We ran r2SCAN+rVV10 on rescaled PBEsol geometries on adsorbed atomic H on the (111) surface of Co (space group Fm-3m) (unreconstructed, with the B step (close-packed, with a triangular microfacet), on the vicinal (332) surface with terraces 11.3 Å wide, one H per 7.3 Å of step) (remark: this method missed its lab check; the binding is too near zero to tell its sign) and found that its step binding energy (most stable step site vs. most stable terrace site, positive if the step is favored) is 0.02 eV, its step energy change Δβ per unit length (H moved from terrace to step) is -3 meV/Å, its log10 of the step-to-terrace site occupancy ratio (most stable site of each, dilute Boltzmann estimate at 25 °C) is 0.3, its log10 of the step-to-terrace site occupancy ratio (most stable site of each, dilute Boltzmann estimate at 200 °C) is 0.2 and its log10 of the step-to-terrace site occupancy ratio (most stable site of each, dilute Boltzmann estimate at 400 °C) is 0.1.

We ran rev-vdW-DF2 on the reaction Mo((CH3)3CN)2(N(CH3)2)2(g) + 2 SiCl4(g) + 2 H2(g) → MoSi2(s) + 2 CH3C(CH2)CH3(g) + 2 CH3NCH2(g) + N2(g) + 8 HCl(g) (remark: this method missed its lab check, putting depositions too far uphill) and found that its electronic energy of reaction is 8.47 eV, its Gibbs free energy change at 200 °C for gaseous reactants and products each at 1 bar is 1.93 eV, its Gibbs free energy change at 300 °C for gaseous reactants and products each at 1 bar is 0.73 eV and its Gibbs free energy change at 400 °C for gaseous reactants and products each at 1 bar is -0.48 eV.

We ran r2SCAN+rVV10 on planar-constrained hexagonal h-ZnO with 25% of the cations replaced by Na and 25% by Al (relaxed lattice parameters and positions (zero stress), one Zn₂₄Na₁₂Al₁₂O₄₈ SQS, no configurational averaging) (remark: not checked against measurements) and found that its lattice constant a is 3.483 Å and its lattice parameter c is 4.280 Å.

We ran transition-state theory on HSE06-D3(BJ)//r2SCAN+rVV10 with a CCSD(T) cluster correction on the reaction N-SiH(NMe2)2* + NH2 → N-SiH(NMe2)(NMeCH2)* + NH3 (hydrogen abstraction by a radical; following N-H* + SiH(NMe2)3 → N-SiH(NMe2)2* + HNMe2; the grafted Si is bonded to one NH of the surface) on β-phase Si₃N₄(0001) at coverages of 6.0 NH₂ nm⁻² and 6.0 NH nm⁻² (calculated in a cell of 1.50 square nanometers) (remark: not checked against measurements; a lower path may exist) and found that its log10 of the reaction rate per free site (s⁻¹) from the gas phase at 1 Torr and 100 °C is 0.5, its log10 of the reaction rate per free site (s⁻¹) from the gas phase at 1 Torr and 200 °C is 1.1, its log10 of the reaction rate per free site (s⁻¹) from the gas phase at 1 Torr and 300 °C is 1.5 and its log10 of the reaction rate per free site (s⁻¹) from the gas phase at 1 Torr and 400 °C is 1.8.

When the reaction 1/2 [Cu(iPr-amd)]2(g) → Cu(s) + CH3CH(CH3)NC(CH3)NC(CH3)CH3(g) + 1/2 H2(g) (iPr-amd: N,N'-diisopropylacetamidinate) is calculated with RPBE//rev-vdW-DF2 (remark: this method missed its lab check, putting depositions too far uphill), the electronic energy of reaction is 0.21 eV, the Gibbs free energy change at 200 °C for gaseous reactants and products each at 1 bar is -0.82 eV, the Gibbs free energy change at 300 °C for gaseous reactants and products each at 1 bar is -1.00 eV and the Gibbs free energy change at 400 °C for gaseous reactants and products each at 1 bar is -1.18 eV.

When a Ge dangling bond (backed by two Si and one Ge) near the interface of SiO2 on relaxed Si0.25Ge0.75(001) (0.9 Å into the Si0.25Ge0.75 from interface 1, total charge 0, reaction: Ge-H + H2O → Ge-OH + H2) is calculated with HISS + transition-state theory with a kT/h prefactor (remark: one path at one site in one model; the reactants have a lower arrangement; not checked against measurements), the log10(k_f/s⁻¹) with zero-point energy correction at 125 °C is -13.0 and the log10(k_f/s⁻¹) with zero-point energy correction at 400 °C is -2.2.

We ran optB86b-vdW on r2SCAN geometries on vacancy-mediated migration of beryllium in ruthenium monosilicide (RuSi) (space group Pm-3m, No. 221) (substitutional on the Si site, paired with V_Si) (remark: not checked against measurements; may not be converged with the cell's size) and found that its binding energy of the solute–vacancy pair (positive values mean binding) is -0.23 eV.

We ran HSE06 on Ir on Al's site in wurtzite AlN (space group P63mc) (net spin 2 μB at charge -2 and 1 μB at charge -3, in a metastable form at charge -3) (remark: such energies were too low in their lab check) and found that its vertical absorption energy for exciting an electron from the defect at charge -3 to the conduction band is 1.33 eV and its classical (Franck-Condon) emission energy for radiative hole capture at charge -3 is 4.26 eV.